Calculations on Mo self-diffusion along the Σ3 (111)[1-10] symmetric tilt grain boundary in bcc Mo with r²SCAN (remark: this method missed its lab check) yield a formation energy of the Mo vacancy of 0.92 eV and a formation energy of the Mo self-interstitial of 1.03 eV.

With r²SCAN, we obtain for Mo self-diffusion along the coincidence interface of Mo(110) with Si-terminated 3C-SiC(111) (matched at 6:5 surface cells, rotated by 19.5°, SiC strained by 2.3% and 0.2%) (remark: this method missed its lab check; an idealized interface) a formation energy of the Mo vacancy of 1.09 eV and a formation energy of the Mo self-interstitial of 1.98 eV.

With r²SCAN+rVV10, we obtain for Mo self-diffusion along the metastable form of the coincidence interface of Mo(110) with two sheets of graphene (matched at 16:22 surface cells, rotated by 6.2°, graphene strained by -0.1% and -2.6%) (remark: the same calculation in r2SCAN missed its lab check; an idealized interface; the clean interface may be only metastable) a formation energy of the Mo vacancy of 0.63 eV and a formation energy of the Mo self-interstitial of 3.20 eV.

Calculations on Mo self-diffusion along the coincidence interface of Mo(110) with N-terminated WC-type TaN(0001) (matched at 15:14 surface cells, rotated by 0.4°, TaN strained by 1.4% and -0.7%) with RPBE (remark: the same calculation in r2SCAN missed its lab check; an idealized interface) yield a formation energy of the Mo vacancy of 1.64 eV and a formation energy of the Mo self-interstitial of 1.67 eV.